YPd3S4 (Pm-3n), (110) surface; r²SCAN; surface energy σ 0.89 J/m2
zirconium tungstate (#12); r2SCAN+rVV10; heat of formation -2.68 eV atom⁻¹
Sc3Fe2Si3 (Cmcm); r²SCAN; heat of formation -0.68 eV atom⁻¹
In2SSn (#122); G0W0 from HSE06 with spin-orbit coupling; signed inversion gap at the G0W0 level (negative when bands are inverted) 0.29 eV; G0W0 class margin 0.29 eV